tetragonal BeSiS3(100) [#136] was studied in r2SCAN, where its surface energy equals 0.3 J m-2. rhombohedral CaGe2As2 [#166] was studied in HSE06+D3, where its heat of formation equals -0.5 eV per atom. Within r2SCAN, CuCo4InSe8 [F-43m] is found to have a static dielectric constant κ of 18. orthorhombic BaCu2O4 [#69] was studied in r²SCAN+U, where its volume per atom equals 16 Å³/atom. Within r²SCAN+rVV10, Na2Ca5Si4S8 [P-3m1] is found to have a volume per atom of 22 Å³/atom. triclinic Ga2Al3SeI9 [#1] was studied in HSE06, where its calculated Eg^dir equals 4.22 eV. The (001) surface plane of orthorhombic (SF3)(BF4) [#62] was studied in r²SCAN+rVV10, where its surface energy equals 0.2 J m-2. orthorhombic RuTe2 (temperature: 300) was studied in derived from AMSET without the carriers' screening of phonons (r²SCAN's bands fitted to HSE06's, with spin-orbit coupling), and from the phonons' Boltzmann equation (r²SCAN), where its ZT_max (n-type, T = 900 K, κph scaled from 300 K) equals 0.58. Li2GeSe3 [Amm2] was studied in DD-r²SCANH with spin-orbit coupling, where its calculated electronic band gap equals 1.8 eV. trigonal Ta9Ir8AuZnGe8 [#157] (temperature: 300) was studied in Boltzmann equation in PET-MAD, on a structure that the potential relaxed and DFT didn't, where its orientationally averaged κph at T = 300 K from the BTE with MLIP force constants equals 14.14 W/m-K, its lattice thermal conductivity along the most conductive direction at 300 K from the Boltzmann transport equation with a machine-learned potential equals 14.41 W/m-K, its phonon thermal conductivity κph in the direction where it is lowest, from the Boltzmann equation with an ML potential at 300 K equals 14.01 W/m-K, its ratio of κL along the most conductive direction to that along the least conductive at 300 K (Boltzmann transport, ML interatomic potential) equals 1.03, its MLIP-BTE average κ_lat at 300 K with no isotope scattering equals 14.30 W/m-K and its mean ratio of phonon linewidth to phonon frequency at 300 K from the Boltzmann equation with MLIP force constants equals 0.29 %. Within r2SCAN, rhombohedral ScGaO3(01-15) [#148] is found to have a surface energy of 1.4 J m-2. Within DD-r²SCANH with spin-orbit coupling, orthorhombic GaAlSe3 [#62] is found to have a calculated electronic band gap of 3.2 eV. NiCr4Te4 [P-43m] was studied in PBEsol, where its phonon-limited electrical resistivity at 300 K in the lowest-resistivity direction equals 35.14 μΩ-cm, its mean spin polarization of the phonon-limited electrical conductivity equals 34 %, its absolute value of the average spin polarisation of the phonon-limited current equals 34 % and its maximum current spin polarization in any direction (electron–phonon scattering only) equals 34 %. Within r²SCAN+rVV10, BiIrTe [P213] is found to have a heat of formation of -0.3 eV per atom. Within HSE06, Sr2LuTaN4 [P2/c] is found to have a heat of formation of -1.2 eV per atom. triclinic Tl2GeS4 [#2] was studied in r²SCAN+rVV10, where its calculated electronic band gap equals 2.0 eV. Within r2SCAN, rhombohedral LiCu3Tc6Te3S8 [#167] is found to have a shear modulus G of 20 GPa and a Young's modulus (Y) of 52 GPa. Within r2SCAN, the (100) surface of ScPtAs [F-43m] is found to have a work function φ of 4.1 eV. Within r2SCAN, orthorhombic BaMgF4 [#36] is found to have a net spin moment of 0.0 Bohr magnetons per atom. rhombohedral MgPo [#166] (temperature: 900, bands: hse06, carriers: electrons, doping: 19) was studied in perturbation theory (r²SCAN), where its electronic relative permittivity εel provided to AMSET equals 9.9. hexagonal ordered Hf0.5Zr0.5N [#194] was studied in r2SCAN, where its volume per atom equals 12 Å³/atom. orthorhombic KNaGa2BiSb7 [#31] was studied in r2SCAN, where its heat of formation equals -0.3 eV per atom. cubic VF2 [#205] was studied in HSE06, where its calculated electronic band gap equals 4.0 eV. Within r2SCAN, hexagonal TiMoN2(10-10) [#194] is found to have a work function φ of 3.7 eV. Within the bands' velocities (r²SCAN, with PBEsol's spin-orbit correction), cubic TaRe2Al [#225] (spin-orbit: if heavy) is found to have a ħω_p (r2SCAN, incl. any SOC correction) of 5.71 eV. cubic CsW2(NO2)F14 [#205] was studied in r²SCAN+rVV10, where its volumetric mass density equals 4.50 g/cm3, its energy above the convex hull of competing phases equals 23 meV/atom and its cohesive energy Ec equals 4.51 eV per atom. Within r²SCAN+U, monoclinic Y2AlMoO6 [#14] (temperature: 300) is found to have a four-phonon scattering fraction for heat-carrying modes at 300 K from the Boltzmann transport equation with r2SCAN+U of 9.5 % and a thermal-conductivity-weighted median phonon mean free path Λ50 at 300 K (Boltzmann transport, r2SCAN with Hubbard U) of 47.4 nm. Sr3LaTi4N8 [P4mm] was studied in r2SCAN, where its electron mean free path–resistivity product λρ_0 equals 32.2 10⁻¹⁶ Ω m², its best-axis ρλ product equals 30.1 10⁻¹⁶ Ω m², its resistivity–mean free path product along the least favorable axis equals 37.3 10⁻¹⁶ Ω m² and its transport spin polarization (negative if minority spins dominate) equals 0.00 %. Within r2SCAN, rhombohedral Li3SnSb3Te6Se [#146] is found to have a B0 of 24 GPa. Within r2SCAN, Y4GeSi3O14 [Pm] is found to have a calculated electronic band gap of 5.4 eV. orthorhombic Ba2CeO4 [#55] was studied in r2SCAN, where its heat of formation equals -3.2 eV per atom. monoclinic Sb2O2(SO4) [#15] (gap: G0W0) was studied in the Bethe-Salpeter equation (on r²SCAN's bands), where its Eb^BSE (lowest singlet exciton) equals 0.932 eV, its splitting between the lowest singlet and the lowest bright exciton equals 234 meV, its energy of the first non-dark singlet exciton relative to the lowest singlet equals 234 meV, its total oscillator strength density of the lowest-lying bright exciton equals 0.36 per nm³, its polarization-maximized oscillator strength of the lowest bright excitonic transition equals 1.1 per nm³ and its singlet–triplet energy gap ΔEST equals 529.0 meV.